crystal	space group	system	functional	remark	result
2H-NbS2	P63/mmc	-	GFN1-xTB (tight binding)	doubtful: it relaxed to a cell whose proportions differ from the given one's by over 8%	density of states within about 0.4 eV of the Fermi level 0.988 states/eV per atom
tetragonal CuAl3 intermetallic	P4/mmm	Cd substitutional on Al (Cd_{Al}) (next to 12 Al), 1 of 24 replaced	PBEsol+D3(BJ)	-	density of states within about 0.4 eV of the Fermi level 0.349 states/eV per atom
tetragonal MnFe2Pt4Ni5 intermetallic	P4mm	-	WC	-	density of states within about 0.4 eV of the Fermi level 0.827 states/eV per atom; spin polarisation near the Fermi level -34.95 %; largest spin moment on one atom 3.398 μB
monoclinic Sn6Ge3PbSi2	C2	-	WC	-	density of states within about 0.4 eV of the Fermi level 0.100 states/eV per atom
trigonal CoAg3Al6 intermetallic	P3m1	Pb substitutional on Al (Pb_{Al}) (next to 1 Co), 1 of 18 replaced	PBE	-	density of states within about 0.4 eV of the Fermi level 0.301 states/eV per atom
CoNi4Si10	Immm	-	r2SCAN+rVV10	-	density of states within about 0.4 eV of the Fermi level 0.182 states/eV per atom
monoclinic ordered Zr0.75Ti0.25Si	Pm	-	r²SCAN	-	density of states within about 0.4 eV of the Fermi level 0.319 states/eV per atom
Heusler FeCo2In	Fm-3m	Cu substituting for Co, 1 in 16	PBEsol	doubtful: the average over energy may be far from the value at the Fermi level itself, and can even change the other way	density of states within about 0.4 eV of the Fermi level 0.635 states/eV per atom; spin polarisation near the Fermi level -35.31 %